First-principles data

| crystal | system | theory | remark | log10 of the forward rate constant in s⁻¹ at 200 °C | log10 of the forward rate constant in s⁻¹ at 300 °C | log10 of the forward rate constant in s⁻¹ at 400 °C | log10 k$_b$ (s⁻¹ per site, unit coverages) at 300 °C |
|---|---|---|---|---|---|---|---|
| surface reaction BHN(C(CH$_3$)(NCH$_3$))(CH$_3$)(ads) → BN(C(CH$_3$)(NCH$_3$))(CH$_3$)(ads) + H(ads) on Ru(0001) | - | harmonic transition-state theory on RPBE//rev-vdW-DF2 | - | 11.6 | 12.0 | 12.2 | 6.0 |
| dissociation step *CCHCH$_2$CCCHCHC → *CHCHCCCH$_2$CHC + *C on the (111) facet of Ir | - | harmonic transition-state theory on optB88-vdW//rev-vdW-DF2 | the same calculation in rev-vdW-DF2 missed its lab check on barriers | -5.1 | -1.9 | 0.3 | 1.7 |
| CCHCHCCHC(a) → CHCCHCHC(a) + C(a) on Rh(111) precovered with 6.0 × 10¹⁴ O atoms/cm² | 1.01 nm² surface supercell | harmonic transition-state theory on rev-vdW-DF2 | this method missed its lab check on clean surfaces' barriers; the layer rearranges into a higher form than its reference, and a lower one may exist | -1.8 | 0.8 | 2.6 | 4.1 |
| *NH$_2$NH → *NH$_2$N + *H over Cu(111) | - | harmonic transition-state theory on optB88-vdW//rev-vdW-DF2 | the same calculation in rev-vdW-DF2 missed its lab check on barriers | 0.0 | 2.6 | 4.4 | 5.6 |